Simulation summary

According to HSE06 hybrid DFT, Gd2S3-type Sc2O3 has a net spin moment of 0.00 μB per atom.